Mg$_2$Ac$_2$Ge$_2$IBr (P2/m) by PET-OMat-S (machine-learned potential) (remark: doubtful: it includes the strain energy of another functional's geometry) => mixing energy relative to MgAcGeBr and MgAcGeI in the R$\bar{3}$m structure -0.544 meV/atom